Computed values

a slab model of the tetragonal Hf₀.₅Zr₀.₅O₂ (110) surface (P42/nmc, free-standing, 2 cation layers) ((hkl) relative to a 3.6 Å × 3.6 Å × 5.2 Å cell, planes alternately Hf and Zr, in-plane lattice parameters relaxed, areas from the bulk cut, adsorbate-free) was studied in LDA on r2SCAN+rVV10 geometries (remark: not checked against measurements; the film left that phase as it relaxed, and what it became depends on the search), where its surface excess energy per unit area relative to the parent crystal, averaged over both sides equals 0.944 J/m2, its energy with respect to the bulk monoclinic (P21/c) phase equals 857.4 meV per cation and its absolute vacuum-level difference between the two surfaces equals 0.00 eV.